DFT results

Calculations on an In atom (bonded to 6 O; 3.40 Å from the defect) at interstitial H (charge +1; as a hydroxyl; nearest metals Ga at 2.5 Å, Zn at 2.7 Å, In at 2.9 Å, Ga at 3.0 Å and In at 3.0 Å) in amorphous InGaZnO4 of low density (5.24 g/cm³) with r2SCAN (remark: not checked against measurements; a learned potential made the glass; without the cell's charged background, about 0.2 eV higher per unit of positive charge; with the core hole its sign may differ) yield an In 1s binding energy shift without final-state effects, relative to the In average in the defect-free film of 0.15 eV and an initial-state In 1s core-level shift (CLS) from the same atom's binding energy in the pristine structure of 0.05 eV.

With r2SCAN on HSE06 geometries, we obtain for N_O-N_O in alpha-quartz SiO₂ (charge +1, spin 1/2, about C1 symmetry, nucleus: O with 2 Si at 1.59 to 1.63 Å, 2.74 Å from the atom with the most spin) (remark: in a test radical the isotropic part was over 25% off the all-electron value) a ¹⁷O Fermi contact term of -6.56 MHz and a uniaxial hyperfine constant b of the oxygen-17 nucleus (A∥ = a + 2b) of -2.64 MHz.

With DD-PBE0 on HSE06 geometries, we obtain for Si on Hf's site next to a vacancy of O in monoclinic HfO2 (P21/c) (charge +1, spin 1/2, on the O site with 3 Hf at a mean 2.08 Å, about C1 symmetry, nucleus: Hf with 6 O at 2.02 to 2.29 Å, 3.8 Å from the atom with the most spin) (remark: hardly checked against measurements for such a metal; this charge is never the stable one; the orbital term is left out, and may be large; the isotropic part lacks core polarization) a ¹⁷⁷Hf isotropic hyperfine parameter a_iso of 239 MHz and a ¹⁷⁷Hf anisotropic hyperfine parameter b (A∥ = a + 2b) of 11.0 MHz.

Calculations on Ni_Ru in hcp Ru (#194) with r2SCAN (remark: the same calculation in PBEsol missed its lab check) yield an isotropic elastic dipole (positive for lattice expansion) of -5.2 eV.